Task: estimate the CCSD(T)//ωB97X-D3(BJ) result for the gas-phase dissociative electron attachment e⁻ + AlMe2(SMe) → AlMe2⁻ + SMe (remark: not checked against measurements).
Answer: 0 K thermochemical threshold energy 2.99 eV

Task: estimate the PBE0-D3(BJ)//ωB97X-D3(BJ) result for the gas-phase dissociative ionization e⁻ + GeMe3(Me-amd) → GeMe2(Me-amd)⁺ + CH3 + 2 e⁻ (Me-amd: N,N'-dimethylacetamidinato) (remark: not checked against measurements).
Answer: 0 K thermochemical threshold energy 7.56 eV

Q: What does B2GP-PLYP-D3(BJ)//ωB97X-D3(BJ) give for dissociative ionization of gaseous WO(NH2)2 into W(NH2)2 + O⁺ + 2 e⁻ by electron impact (remark: not checked against measurements; a ground state's spin is unsure)?
A: The 0 K thermochemical threshold energy is 21.95 eV.

Task: estimate the ωB97M-V//ωB97X-D3(BJ) result for the gas-phase electron-impact dissociative ionization e + TaF3Cl → TaF3⁺ + Cl + 2e (remark: not checked against measurements).
Answer: 0 K thermochemical threshold energy 12.36 eV

Q: What does ωB97M-V//ωB97X-D3(BJ) give for gas-phase negative ion formation via e⁻ + AlHI2 → AlHI + I⁻ (remark: not checked against measurements)?
A: The 0 K thermochemical threshold energy is 0.53 eV.

Q: What does PBE0-D3(BJ)//ωB97X-D3(BJ) give for the gas-phase dissociative electron attachment e⁻ + CH3CHF → CH3CF + H⁻ (parent molecule: 1-fluoroethyl radical) (remark: not checked against measurements)?
A: The 0 K thermochemical threshold energy is 3.33 eV.

Q: What does B2GP-PLYP-D3(BJ)//ωB97X-D3(BJ) give for gas-phase negative ion formation via e⁻ + ReO2H → Re(O)H + O⁻ (remark: not checked against measurements; a ground state's spin is unsure)?
A: The 0 K thermochemical threshold energy is 5.53 eV.

Task: estimate the B2GP-PLYP-D3(BJ)//ωB97X-D3(BJ) result for the gas-phase dissociative ionization e⁻ + FeCpCl(CO)2 → FeCl(CO)2⁺ + Cp + 2 e⁻ (remark: not checked against measurements).
Answer: 0 K thermochemical threshold energy 11.02 eV

Task: estimate the B2GP-PLYP-D3(BJ)//ωB97X-D3(BJ) result for the gas-phase dissociative electron attachment e⁻ + C5Me5H → C10H15 (SMILES [CH2]C1=C(C)C(C)C(C)=C1C) + H⁻ (parent molecule: pentamethylcyclopentadiene) (remark: not checked against measurements).
Answer: 0 K thermochemical threshold energy 3.10 eV

Task: estimate the PBE0-D3(BJ)//ωB97X-D3(BJ) result for the gas-phase dissociative ionization e⁻ + TiPhCl3 → TiCl3⁺ + Ph + 2 e⁻ (remark: not checked against measurements).
Answer: 0 K thermochemical threshold energy 11.55 eV

Task: estimate the r2SCAN-D4//ωB97X-D3(BJ) result for the gas-phase dissociative ionization e⁻ + TeMeBr → TeBr + CH3⁺ + 2 e⁻ (remark: not checked against measurements).
Answer: 0 K thermochemical threshold energy 12.15 eV

Task: estimate the PBE0-D3(BJ)//ωB97X-D3(BJ) result for the gas-phase dissociative ionization e⁻ + SiMe(NCO) → Si(NCO)⁺ + CH3 + 2 e⁻ (remark: not checked against measurements).
Answer: 0 K thermochemical threshold energy 10.08 eV

Q: What does ωB97M-V//ωB97X-D3(BJ) give for the gas-phase dissociative electron attachment e⁻ + Mo(O)MeCl → MoMeCl + O⁻ (remark: not checked against measurements)?
A: The 0 K thermochemical threshold energy is 5.08 eV.

Task: estimate the B2GP-PLYP-D3(BJ)//ωB97X-D3(BJ) result for I⁻ formation from gaseous CF2BrI by electron-induced ion-pair dissociation, leaving CF2Br⁺ (remark: not checked against measurements).
Answer: 0 K thermochemical threshold energy 7.44 eV

Task: estimate the r2SCAN-D4//ωB97X-D3(BJ) result for the gas-phase dissociative ionization e⁻ + Ti(NMe2)(OH) → Ti(OH)⁺ + NMe2 + 2 e⁻ (remark: not checked against measurements; an electronic state is unsure).
Answer: 0 K thermochemical threshold energy 9.96 eV

Q: What does CCSD(T)//ωB97X-D3(BJ) give for the gas-phase dissociative electron attachment e⁻ + Me-amd → CH3NC(CH3)N + CH3⁻ (parent molecule: the neutral radical of the N,N'-dimethylacetamidinato ligand) (remark: not checked against measurements)?
A: The 0 K thermochemical threshold energy is 3.08 eV.